Computed values

MACE-MPA-0 (machine-learned potential) predicts that TaVMn2 (Cmmm) has a highest zone-centre vibration of the computed cell of 273.1 cm⁻¹.
PET-OMat-S+D3(BJ) (machine-learned potential) gives mercury(II) selenide (HgSe) (Cmc2_1) a highest zone-centre vibration of the computed cell of 174.7 cm⁻¹.
DFT (LDA) predicts that rutile titanium(IV) oxide (P4_2/mnm) has a highest zone-centre vibration of the computed cell of 817.7 cm⁻¹.
DFT-r2SCAN gives RbLi2Bi (Pmmn) (in the CsLi2Bi lattice) a highest zone-centre vibration of the computed cell of 363.2 cm⁻¹.
DFT-PBEsol gives In2Ga2PNAs2 (Pm) a highest zone-centre vibration of the computed cell of 525.1 cm⁻¹ and an energy of mixing from InGaNAs and InGaPAs in the Pmn21 structure of 25.25 meV/atom.
DFT-PBEsol predicts that CsLiZnO2 (I-4m2) has a highest zone-centre vibration of the computed cell of 539.2 cm⁻¹.
DFT-r2SCAN gives Ag2AlBTe4 (I-4) a highest zone-centre vibration of the computed cell of 483.8 cm⁻¹.
DFT-r2SCAN predicts that ZnCdHg2SeS2Te (Pm) has a highest zone-centre vibration of the computed cell of 268.6 cm⁻¹ and an energy of mixing from Cd2Hg2SeS2Te and Zn2Hg2SeS2Te in the Pm structure of 2.063 meV/atom.